Calculated properties

At the DFT-r2SCAN level, CeSn (P63/mmc, hexagonal) shows a formation energy of -0.38 eV/atom.

At the PET-OMat-S (machine-learned potential) level, CoPd6Al (P4/mmm, tetragonal) (remark: not the ground state) shows a formation energy of -0.28 eV/atom.

At the DFT-r2SCAN level, Ba2NiI (P21/m, monoclinic) (remark: doubtful: it includes the strain energy of another functional's geometry) shows a formation energy of -0.79 eV/atom.

At the DFT-HSE06 level, YZr8 (P6/mmm, hexagonal) (remark: doubtful: it includes the strain energy of another functional's geometry) shows a formation energy of 0.02 eV/atom.

According to DFT-PBEsol, Pb4HgS5 (I4, tetragonal) has a formation energy of -0.44 eV/atom.

According to rev-vdW-DF2, MnRuBr6 (C2/m, monoclinic) has a formation energy of -0.64 eV/atom.

According to DFT (LDA), C2H9N4O4Bi (Cc, monoclinic) (remark: doubtful: it includes the strain energy of another functional's geometry) has a formation energy of -0.84 eV/atom.

At the MACE-MPA-0 (machine-learned potential) level, Ti2Fe2Co2AlGa (P-4m2) shows a formation energy of -0.49 eV/atom.

At the PET-MAD-S 1.6 (machine-learned potential) level, InGa2Al4N7 (R3m, rhombohedral) shows a formation energy of -1.09 eV/atom.

At the optB88-vdW level, RhCu4Ag4 (I4/mmm, tetragonal) (remark: doubtful: it includes the strain energy of another functional's geometry) shows a formation energy of 0.13 eV/atom.

According to DFT-PBEsol, NbCoNiAl (F-43m) has a formation energy of -0.42 eV/atom.

According to DFT-r2SCAN, SnGe4Se5 (C2/m) has a formation energy of -0.19 eV/atom.

According to DFT-r2SCAN, ZrTiCu (P4/nmm, tetragonal) has a formation energy of -0.12 eV/atom.

According to DFT-r2SCAN, BeAl2P2 (P63/mmc, hexagonal) has a formation energy of -0.11 eV/atom.

At the DFT-PBEsol level, WMo2Co2 (I4mm, tetragonal) shows a formation energy of 0.10 eV/atom.

At the r2SCAN+rVV10 level, MnPtSe4 (C2/m, monoclinic) shows a formation energy of -0.54 eV/atom.

According to PET-OMat-S (machine-learned potential), Ti3FeCu (Fmmm, orthorhombic) has a formation energy of -0.10 eV/atom.

At the DFT-r2SCAN level, ScTi3Bi2P2 (P3m1, trigonal) shows a formation energy of -0.93 eV/atom.

According to DFT-r2SCAN, Hf2FeIr2CoGa2 (P-4m2, tetragonal) (remark: doubtful) has a formation energy of -0.62 eV/atom.

At the DFT-r2SCAN level, NiGaSi2O6 (R3) (R3 order with 23% unlike pairs) shows a formation energy of -2.07 eV/atom.

At the BEEF-vdW level, La6P3As2Bi (C2/m) (remark: doubtful: it includes the strain energy of another functional's geometry) shows a formation energy of -1.47 eV/atom.

At the rMS-RPBEl level, Sc3SnO2 (P63/mmc, hexagonal) shows a formation energy of -2.00 eV/atom.

According to DFT-r2SCAN, Rb2UO4 (rubidium uranate) (Cmmm, orthorhombic) has a formation energy of -2.76 eV/atom. In experiments on Rb2UO4 (I4/mmm), the formation enthalpy is -1922.7 kJ/mol (298.15 K, solution calorimetry).

At the SevenNet-l3i5 (machine-learned potential) level, IrCuC4 (Cmmm) shows a formation energy of 2.05 eV/atom.